Computed values

α-cristobalite SiO2(101) with 4.9 Q3 silanols (single Si-OH) per nm², reaction O-H* + SiMe3(OMe) + NH3 → O-SiMe3* + MeOH + NH3 (first ligand exchange), in-plane supercell area 1.63 nm² / r2SCAN+rVV10 (remark: this method missed its lab check on barriers; a higher saddle may lie on the way; a lower path may exist; the saddle covers only a later part of the step; the saddle covers only part of the step) / reverse barrier (from the adsorbed products): 1.18 eV